First-principles data

formula, space group, case, theory, remark, E_f [eV]
Mo3Rh5, "Amm2, No. 38", "Rh_Mo^{×} center (site 3 of 3), 32-atom cell, Rh-rich", DFT-r2SCAN, -, -0.41
B4PAs2Sb, "R3m, No. 160", "V_As^{×} center (site 1 of 2), 32-atom cell, from the pure elements", DFT-HSE06, doubtful: it includes the strain energy of another functional's geometry, 4.34
Nb2MoCrN4, "C2/m, No. 12", "Cr_Nb^{×} center, 32-atom cell, from the pure elements", DFT-HSE06, doubtful: it includes the strain energy of another functional's geometry, 2.89
SnGe3Si12, "Cm, No. 8", "Si_i^{×} center, 48-atom cell, from the pure elements", DFT-PBEsol, -, 2.22
InGa3Al2As6, P1, "neutral As interstitial, 24-atom cell, from the pure elements", vdW-DF2, doubtful: it includes the strain energy of another functional's geometry, 4.38
VSe2H, -, "v_Se^{×} center in a sheet, 48-atom cell, from the pure elements", DFT-HSE06, doubtful: it includes the strain energy of another functional's geometry, 1.82
SrFeRhAs2, "I-4m2, No. 119", "As_Fe^{×} center, 25-atom cell, from the pure elements", PET-OMat-S (machine-learned potential), -, 1.27
TiSi2C3, "Cm, No. 8", "V_C^{×} center (site 4 of 6), 48-atom cell, from the pure elements", DFT-r2SCAN, -, 3.01
Ta3Mo, Fm-3m, "neutral Ta vacancy (next to 4 Mo and 4 Ta), 32-atom cell, Ta-rich", DFT (LDA), doubtful: it includes the strain energy of another functional's geometry, 4.33
Ti4MoIr3, "I4/mmm, No. 139", "V_Ti^{×} center, 32-atom cell, from the pure elements", DFT-r2SCAN, -, 3.09
ZrCoPt2, I4/mmm, "neutral Pt-on-Co antisite, 36-atom cell, from the pure elements", r2SCAN+rVV10, doubtful: it includes the strain energy of another functional's geometry, -1.01
TaSn2S2Se4, "P3m1, No. 156", "V_Se^{×} center (site 3 of 4), 36-atom cell, from the pure elements", vdW-DF-cx, doubtful: it includes the strain energy of another functional's geometry, 1.29
YPt2Zn, "P4/mmm, No. 123", "V_Y^{×} center, 32-atom cell, from the pure elements", MS1, doubtful: it includes the strain energy of another functional's geometry, 4.01
GaAl5As4Sb2, P3m1, "neutral Sb vacancy (site 1 of 2), 48-atom cell, from the pure elements", DFT-r2SCAN, doubtful, 3.25
ZrAgZnSn, "Pmmm, No. 47", "V_Zr^{×} center, 32-atom cell, from the pure elements", PET-OMat-S (machine-learned potential), -, 2.08
WSe2, "P-6m2, No. 187", "V_W^{×} center (site 1 of 3), 36-atom cell, Se-rich", rVV10, doubtful, 2.69
Ca2PtSi, "R3m, No. 160", "V_Ca^{×} center (site 1 of 2), 28-atom cell, from the pure elements", PET-OMat-S (machine-learned potential), -, 1.99
Y5RuIn4, P4/mmm, "neutral Y vacancy (site 2 of 3), 40-atom cell, from the pure elements", DFT-PBEsol, -, 1.70
RhPt2Bi4, "C2/m, No. 12", "V_Bi^{×} center (5-fold site), 28-atom cell, from the pure elements", DFT-PBEsol, -, 2.39
Ca2Ni3AlSi4, "P-4m2, No. 115", "V_Si^{×} center (site 3 of 3), 30-atom cell, from the pure elements", PET-OMat-S (machine-learned potential), -, 1.71
Pt4S2Se3Te3, Pm, "neutral Pt vacancy (site 2 of 4), 24-atom cell, from the pure elements", rev-vdW-DF2, doubtful: it includes the strain energy of another functional's geometry, 1.52
VZn2Ga, P4/mmm, "neutral V-on-Zn antisite, 32-atom cell, from the pure elements", DFT-PBEsol, -, 0.54
NiCu5Al2, "P4/mmm, No. 123", "Al_Cu^{×} center (next to 4 Al, 6 Cu and 2 Ni), 32-atom cell, from the pure elements", WC, doubtful: it includes the strain energy of another functional's geometry, -0.48
HfAuAg, I4mm, "neutral Ag vacancy, 27-atom cell, from the pure elements", BEEF-vdW, -, 0.98